Computed values

Calculations on substitutional Pt on the Ga site in CuAu-I ordered In$_{0.5}$Ga$_{0.5}$As [No. 115] (In and Ga in alternate (001) planes (the real alloy is mostly random), charge -1, atom: As with 1 Ga at 2.43 Å, 1 Pt at 2.43 Å and 2 In at 2.64 Å, 2.4 Å from the defect) with HSE06 ΔSCF on r2SCAN geometries (remark: such values missed their lab check; one k-point can split like atoms by about 0.3 eV) yield an As 3d XPS chemical shift relative to the defect-free host of -0.31 eV.
With HSE06 ΔSCF, we obtain for an As atom (bonded to 2 Ga at 2.43 to 2.48 Å and 1 Al at 2.65 Å; 0.0 Å from the defect's centre; 0.5 Å into the GaAs from the interface) at an As dangling bond (backed by two Ga) (charge -1; 0.5 Å into the GaAs from the interface) in a stack of Al2O3 on As-terminated GaAs(001) (remark: atoms' shifts narrowly missed their lab check; one small model of the interface) an As 3d core-level shift relative to the mean binding energy inside defect-free GaAs of -0.97 eV.